{"formula": "VMn4Co10Si5", "sg": "R-3m", "xc": "r2SCAN meta-GGA", "bulk resistivity times mean free path along the axis where the product is largest [×10⁻¹⁶ Ω m²]": 53.2, "degree of transport spin polarisation [%]": 100}